Computed values

r2SCAN ΔSCF run on TiN(001)/HfO2(010)/TiN(001) heterostructure with HfO2 in the monoclinic phase, Ti atom (bonded to 5 N at 2.01 to 2.24 Å and 1 O at 2.19 Å; in the electrode's outer plane) in a stack (remark: atoms' shifts narrowly missed their lab check; one small model of the interface; the stack has a lower, rebuilt form) finished: Ti 2p3/2 core-level binding energy referenced to EF and calibrated against one experimental peak = 455.14 eV, EB(Ti 2p) − mean EB(Ti 2p, electrode interior) = 0.05 eV